DFT results

| formula | space group | system | method | remark | result |
|---|---|---|---|---|---|
| ZrVSe2Te2 | P2/m | - | rVV10 | - | electronic density of states near the Fermi level (within about 0.2 eV) 0.485 states/eV per atom; spin polarization around the Fermi energy 65.55 %; shear modulus (VRH average) 19.47 GPa; aggregate Young's modulus Y (VRH) 49.34 GPa; largest local magnetic moment (spin contribution) 1.414 Bohr magnetons; Poisson's ratio (Hill) 0.267 |
| RhNi₃Al₄ | Im-3m | - | r2SCAN | - | electronic density of states near the Fermi level (within about 0.2 eV) 0.532 states/eV per atom |
| Cu₂SnTe₃ | Imm2 | biaxially strained by +3% in the (010) plane | HLE17 | - | electronic density of states near the Fermi level (within about 0.2 eV) 0.141 states/eV per atom |
| Hf₂SnAs₃ | P-4m2 | - | SCAN | - | electronic density of states near the Fermi level (within about 0.2 eV) 0.281 states/eV per atom |
| Y₂ZrP₃ | I4/mmm | - | r2SCAN | - | electronic density of states near the Fermi level (within about 0.2 eV) 0.252 states/eV per atom |
| BaSrMg | F-43m | - | rev-vdW-DF2 | - | electronic density of states near the Fermi level (within about 0.2 eV) 1.605 states/eV per atom; Fermi velocity averaged over the Fermi surface 2.580 10⁵ m/s |
| FeNi2Te4 | C2/m | at 7.5 GPa | PBEsol | doubtful: the average over energy may be far from the value at the Fermi level itself, and can even change the other way | electronic density of states near the Fermi level (within about 0.2 eV) 0.763 states/eV per atom |
| ZrRuIr₆ | P4/mmm | - | SCAN | - | electronic density of states near the Fermi level (within about 0.2 eV) 0.701 states/eV per atom |
| InGa₄P₂Sb₃ | R3m | at p = 1 GPa | PBEsol | - | electronic density of states near the Fermi level (within about 0.2 eV) 0.032 states/eV per atom |
| La₂AgIn₃ | P3m1 | - | PBEsol | - | electronic density of states near the Fermi level (within about 0.2 eV) 0.269 states/eV per atom; shear modulus (VRH average) 36.11 GPa; aggregate Young's modulus Y (VRH) 90.51 GPa; elastic stiffness constant C11 117.6 GPa; elastic stiffness constant C12 53.93 GPa; elastic stiffness constant C13 37.93 GPa |
| Y₂Pt₃CuAl₂ | P3m1 | - | r²SCAN+rVV10 | - | electronic density of states near the Fermi level (within about 0.2 eV) 0.502 states/eV per atom |
| Ge₃C | P6₃mc | - | PBEsol | - | electronic density of states near the Fermi level (within about 0.2 eV) 0.194 states/eV per atom; shear modulus (VRH average) 48.66 GPa; aggregate Young's modulus Y (VRH) 124.6 GPa; elastic stiffness constant C11 143.4 GPa; elastic stiffness constant C12 68.88 GPa; elastic stiffness constant C13 51.91 GPa |
| InGa₂AlN₂As₂ | Pm | at p = 4 GPa | PBEsol+D3(BJ) | - | electronic density of states near the Fermi level (within about 0.2 eV) 0.146 states/eV per atom |
| Zr₂AuAg | I4/mmm | same cell size and shape as Zr₂AuZn | HSE12 | - | electronic density of states near the Fermi level (within about 0.2 eV) 0.833 states/eV per atom; Fermi velocity averaged over the Fermi surface 5.871 10⁵ m/s |
| Ag3Ga | Pm-3m | - | PBEsol | - | electronic density of states near the Fermi level (within about 0.2 eV) 0.320 states/eV per atom; Fermi velocity averaged over the Fermi surface 11.05 10⁵ m/s |
| HfMoSi₂C₄ | P3m1 | - | r2SCAN | doubtful: the average over energy may be far from the value at the Fermi level itself, and can even change the other way | electronic density of states near the Fermi level (within about 0.2 eV) 0.346 states/eV per atom |
| WZr₃Si₃Ge | Pm | same cell size and shape as WTi₃Si₃Ge | BEEF-vdW | - | electronic density of states near the Fermi level (within about 0.2 eV) 0.538 states/eV per atom |
| B1 ScSe | - | biaxially strained by +2% in the (001) plane, cell otherwise fixed | r2SCAN | - | electronic density of states near the Fermi level (within about 0.2 eV) 0.645 states/eV per atom; Fermi velocity averaged over the Fermi surface 6.280 10⁵ m/s; total energy per atom referenced to zero strain 11.46 meV atom⁻¹; mean biaxial stress (tension positive) 4.203 GPa |
| PdRh₃ | P-6m2 | - | rSCAN | - | electronic density of states near the Fermi level (within about 0.2 eV) 1.760 states/eV per atom; Fermi velocity averaged over the Fermi surface 3.133 10⁵ m/s |
| NbCo3Al2 | P4/mmm | at 5 GPa | LDA | - | electronic density of states near the Fermi level (within about 0.2 eV) 0.501 states/eV per atom |
| TaV₂SiC₄ | P3m1 | biaxially strained by +2% in the (10-10) plane, cell otherwise fixed | r2SCAN | - | electronic density of states near the Fermi level (within about 0.2 eV) 0.602 states/eV per atom; total energy per atom referenced to zero strain 14.08 meV atom⁻¹; mean biaxial stress (tension positive) 9.140 GPa |
| MgTi₂Pd₃ | P4/mmm | - | SOGGA | - | electronic density of states near the Fermi level (within about 0.2 eV) 0.995 states/eV per atom |
| Mn₈CN | Fm-3m | - | r2SCAN | - | electronic density of states near the Fermi level (within about 0.2 eV) 0.827 states/eV per atom; spin polarization around the Fermi energy -60.06 %; largest local magnetic moment (spin contribution) 4.057 Bohr magnetons |
| CrC | Fm-3m | -0.8% biaxial strain in the (110) plane | WC | - | electronic density of states near the Fermi level (within about 0.2 eV) 1.043 states/eV per atom; Fermi velocity averaged over the Fermi surface 2.479 10⁵ m/s; spin polarization around the Fermi energy 51.47 %; largest local magnetic moment (spin contribution) 1.315 Bohr magnetons |